Calculated properties

We ran GGA-PBE on the (010) surface plane of WMoGe2Si2 in Cm (t_film = 9.8 Å) and found that its mean distance to the nearest neighbour is 2.604 Å, its distance between the film's outermost nuclei is 8.402 Å and its shortest distance between two atoms is 2.532 Å.